Computed values

When the neutral Cd vacancy (site 5 of 6) in ZnCd6S2Se5 (R3m, no. 160) (42 atoms/cell) is calculated with r2SCAN, the mean outward shift of the defect site's first shell of neighbours is -0.086 Å and the largest shift of a host atom is 0.258 Å.